| crystal | symmetry | system | theory | result |
|---|---|---|---|---|
| Ca₆I₆O₂S | P-31m | - | rVV10 | second-order elastic constant C13 11.60 GPa; second-order elastic constant C33 41.41 GPa; second-order elastic constant C44 7.41 GPa; Poisson's ratio (Hill) 0.339 |
| CdMgSe₂ | Amm2 | +1% (100) biaxial strain | r2SCAN meta-GGA | average volume per atom 29.1 Å³/atom |
| Al₂GaInSb₄ | P222 | applied [010]–[100] shear of +1.12% | r²SCAN-L | near-Fermi-level density of states (DOS, window half-width ≈ 0.2 eV) 0.369 states/eV per atom |
| LuSe₄Ta | P2/c | applied [001]–[010] shear of +5.4% | HSE06 hybrid DFT | calculated band gap E_g 1.21 eV |